We ran GGA-PBEsol on ordered Zn0.25Hg0.75S (I-42m) (remark: without LO-TO splitting) and found that its ω_max(Γ) is 296 1/cm.

When WHfSi2 (P21/m) is calculated with GGA-PBEsol, the lowest optical-branch frequency at the BZ center (negative for an imaginary mode) is 97.24 1/cm, the e-ph coupling constant is 0.365 and the average distance an electron travels between collisions at 300 K is 6.966 nm.